Formula & Symmetry & Theory & Remark & ΔH$_{f}$ [eV atom⁻¹] & measured \\
\hline
SnTeClI & Cm, No. 8 & MACE-MPA-0 (machine-learned potential) & doubtful: it includes the strain energy of another functional's geometry & -0.44 & - \\
fluorite titanium dioxide & - & PBE & - & -2.76 & TiO2 (phase not stated): formation enthalpy = -939.7 kJ/mol, or -3.246 eV/atom (298.15 K) \\